Computed values

| compound | space group | case | functional | calculated energy band gap [eV] |
|---|---|---|---|---|
| AlBAs2 | R3m | -1% equibiaxial strain in (0001) | PBEsol0 | 1.45 |